Simulation summary

Within PBEsol, Hf₃P₂S₂ (Cmmm) is found to have a volume of 19 Å3/atom.